According to r2SCAN, the point defect $\mathrm{Al_{Ti}}^{0}$ in Hf$_4$Ti$_2$Al$_3$C$_3$ (C2/c) (24-atom cell) has an average displacement of first-nearest-neighbor atoms away from the defect site of 0.029 Å and a maximum change in position of a host atom of 0.038 Å.
According to r2SCAN, a neutral Ga-on-Pt antisite in Rh6PtGa (C2/m) (32-atom cell) has an average displacement of first-nearest-neighbor atoms away from the defect site of -0.020 Å and a maximum change in position of a host atom of 0.031 Å.
At the r2SCAN level, a neutral Al vacancy (next to 2 Ag and 10 Cu) in Ag2Cu7Al3 (Imm2) (36-atom cell) shows an average displacement of first-nearest-neighbor atoms away from the defect site of -0.038 Å and a maximum change in position of a host atom of 0.276 Å.
According to r2SCAN, a neutral Ga vacancy (next to 1 Hf and 8 Ti) in HfTi3Ga2 (Pmc21) (24-atom cell) has an average displacement of first-nearest-neighbor atoms away from the defect site of -0.122 Å and a maximum change in position of a host atom of 0.579 Å.